With DFT-r2SCAN, we obtain for the neutral v_Sb defect in Sr4Sb3 in I-43d (28-atom cell) a mean density of states in a window of roughly ±0.4 eV centred on EF of 0.448 states/eV per atom.
Calculations on O substituting for N in Hf3ZrCN3 in Pm-3m (1 in 12) with DFT-PBEsol yield a substitutional energy of -1.32 eV.
With vdW-DF2, we obtain for SnAsS in P-1 (remark: doubtful: the gap is so narrow that the bands may be crossed or inverted) a computed band gap of 0.10 eV.
With DFT-PBEsol, we obtain for a (101) slab of Sc3PdGa2 in P4/mmm (9.4 Å film) an E_surf of 1.64 J m-2.
With DFT-HSE06, we obtain for the neutral v_Sn defect (site 2 of 2) in β-LiSn (24-atom cell) a mean density of states in a window of roughly ±0.4 eV centred on EF of 0.234 states/eV per atom.
With DFT-PBEsol, we obtain for a (100) slab of ScZrS in P4/nmm (3.6 Å film) a work function Φ of 3.33 eV.
Calculations on a neutral Nb interstitial in TaNb2MoS8 in Pmm2 (24-atom cell) with GFN1-xTB (tight binding) yield a mean density of states in a window of roughly ±0.4 eV centred on EF of 0.664 states/eV per atom.
Calculations on a neutral H interstitial in YInAl2N4 in I-4 (40-atom cell) with r²SCAN+rVV10 yield a computed largest energy gap near the Fermi level of 2.190 eV and a computed electronic gap between occupied and empty levels of 0.000 eV.